DFT results

r²SCAN predicts that an isolated 0.68 nm thick (110) slab of Ir (space group Fm-3m) (thickness: 5 atomic layers, top-side adsorbate: ordered N at 9.5 atoms/nm², temperature: 300 K, transport direction: [1-10]) (remark: not checked against measurements; the adsorbed layer is unstable against desorbing as molecules; for the clean film: magnetic here, unlike the bulk, perhaps spuriously; for the clean film: functionals differ widely on its moments) has a ballistic conductance normalised by that of the bare film for the same transport direction of 0.855. RPBE on rescaled r2SCAN geometries gives an isolated 1.1 nm thick (111) slab of Rh (space group Fm-3m) (thickness: 5 atomic layers, top-side adsorbate: ordered Cl at 8 atoms/nm², temperature: 300 K, transport direction: [1-21]) (remark: not checked against measurements; the adsorbed atoms are so close that they probably repel and overlap; for the clean film: functionals differ widely on its moments) a ballistic conductance normalised by that of the bare film for the same transport direction of 0.850.